Calculated properties

Within MACE-MPA-0 (machine-learned potential), barium at the yttrium position (site 2 of 3) in InScY6N8 (No. 12) (1 out of 12) is found to have a ΔE_sub of 5.05 eV.
Within PET-OMAD-S (machine-learned potential), cadmium at the aluminum position in S-Al2CuMg (1 out of 16) is found to have a ΔE_sub of 0.32 eV.
Iron at the niobium position in δ-Ni3Nb (1 out of 8) was studied in MACE-MPA-0 (machine-learned potential), where its ΔE_sub equals 1.26 eV.
Silicon at the antimony position in Al4PAs2Sb (No. 160) (1 out of 4) was studied in PBE+D3(BJ) (remark: doubtful: it includes the strain energy of another functional's geometry), where its ΔE_sub equals 0.53 eV.
Within PBE+D3(BJ), selenium at the nitrogen position in zinc-blende GaN (No. 216) (1 out of 16) (remark: doubtful: it includes the strain energy of another functional's geometry) is found to have a ΔE_sub of 2.71 eV.
Within PBE+D3, phosphorus at the selenium position in a sheet of ordered GeS1.5Se0.5 (1 out of 6) (remark: doubtful) is found to have a ΔE_sub of 1.40 eV.
Molybdenum at the tungsten position (site 3 of 4) in ordered WS0.25Se1.75 (No. 156) (1 out of 12) was studied in PBE+D3(BJ), where its ΔE_sub equals -0.30 eV.
Carbon at the nitrogen position (site 5 of 5) in ordered Hf0.25Zr0.75N (No. 2) (1 out of 16) was studied in SevenNet-l3i5 (machine-learned potential), where its ΔE_sub equals 1.33 eV.
Within GGA-PBE, aluminum at the silicon position (site 3 of 6) in ordered Si0.5Ge0.5 (No. 1) (1 out of 12) is found to have a ΔE_sub of 0.55 eV.
Bismuth at the selenium position in HgCdSeTe (No. 160) (1 out of 7) was studied in GGA-PBE, where its ΔE_sub equals 1.86 eV.
Within GGA-PBEsol, iridium at the niobium position (site 1 of 2) in Nb2MgO6 (No. 113) (1 out of 8) is found to have a ΔE_sub of 7.71 eV.
Molybdenum at the arsenic position in zircon-type LuAsO4 (1 out of 8) was studied in r²SCAN, where its ΔE_sub equals -0.93 eV.
Within PET-OMat-S (machine-learned potential), zirconium at the niobium position in A15 PtNb3 (1 out of 24) is found to have a ΔE_sub of -0.11 eV.
Within r²SCAN, mercury at the lithium position in LiBGeO4 (No. 82) (doped at 1 in 8, biaxially strained by -1.2% in the (001) plane) is found to have a ΔE_sub of 6.82 eV.
Within r²SCAN, platinum at the silver position (site 2 of 4) in AlAgTe2 (No. 6) (1 out of 8) (remark: doubtful: it includes the strain energy of another functional's geometry) is found to have a ΔE_sub of -1.43 eV.
Within PBE+D3(BJ), As substituting for Te (site 8 of 8) in W3MoTe8 (Pm) (1 in 16) is found to have a ΔE_sub of 0.39 eV.
Pb substituting for In in PrPt4In (F-43m) (1 in 4) was studied in GGA-PBEsol, where its ΔE_sub equals 0.60 eV.
Within SevenNet-0 (machine-learned potential), carbon at the nitrogen position in wurtzite AlN (No. 186) (1 out of 18) is found to have a ΔE_sub of 3.80 eV.
Nitrogen at the oxygen position (site 6 of 6) in ordered In0.5Ga1.5O3 (No. 8) (1 out of 18) was studied in r²SCAN, where its ΔE_sub equals 4.47 eV.
Chlorine at the sulfur position (site 2 of 4) in CdS (No. 186) (1 out of 24) was studied in GGA-PBE, where its ΔE_sub equals 0.33 eV.
Phosphorus at the arsenic position in ordered AlAs0.5Sb0.5 (No. 156) (1 out of 9) was studied in GGA-PBEsol, where its ΔE_sub equals -0.11 eV.
Nitrogen at the sulfur position (next to 3 W) in WNbS4 (No. 187) (1 out of 16) was studied in MACE-MPA-0 (machine-learned potential) (remark: doubtful: it includes the strain energy of another functional's geometry), where its ΔE_sub equals 2.18 eV.
Tin at the arsenic position in Nb2Ta2AsP3 (No. 5) (1 out of 4) was studied in PET-OMat-S+D3(BJ) (machine-learned potential), where its ΔE_sub equals 2.69 eV.
Lutetium at the yttrium position in Al2YLaO6 (No. 155) (1 out of 4) was studied in GGA-PBE, where its ΔE_sub equals 0.11 eV.
Phosphorus at the oxygen position (next to 1 Ti) in ordered Hf0.5Ti0.5O2 (No. 11) (1 out of 32) was studied in revPBE (remark: doubtful: it includes the strain energy of another functional's geometry), where its ΔE_sub equals 6.04 eV.
Within r²SCAN, sulfur at the nitrogen position (next to 3 Hf and 3 Nb) in Nb2TaHfN4 (No. 156) (1 out of 16) (remark: doubtful: it includes the strain energy of another functional's geometry) is found to have a ΔE_sub of 3.52 eV.
Within r2SCAN+D3(BJ)-ATM, scandium at the calcium position in CaFCl (No. 194) (1 out of 8) is found to have a ΔE_sub of 2.19 eV.
Oxygen at the fluorine position in Li2F (No. 164) (1 out of 9) was studied in SevenNet-0 (machine-learned potential), where its ΔE_sub equals -0.07 eV.
A substitutional nitrogen atom in lonsdaleite (C) (No. 194) (1 out of 48) was studied in revPBE+D3(BJ) (remark: doubtful: it includes the strain energy of another functional's geometry), where its ΔE_sub equals 4.54 eV.
Within GGA-PBEsol, zinc at the nickel position in Ni2B (No. 140) (1 out of 16) (remark: doubtful: it includes the strain energy of another functional's geometry) is found to have a ΔE_sub of 0.60 eV.
Bismuth at the germanium position in ordered Ge0.5Sn0.5O2 (No. 65) (1 out of 4) was studied in PW91 (remark: doubtful: it includes the strain energy of another functional's geometry), where its ΔE_sub equals 2.38 eV.
Iron at the molybdenum position in 2H-MoS2 (No. 194) (1 out of 8) was studied in r²SCAN (remark: doubtful: it includes the strain energy of another functional's geometry), where its ΔE_sub equals 3.26 eV.